Computed values

Si: silicon with 1 C, 1 O, 1 Si and 1 H added, structure 704426 / DFT-r2SCAN / E − E_initial: -0.07 eV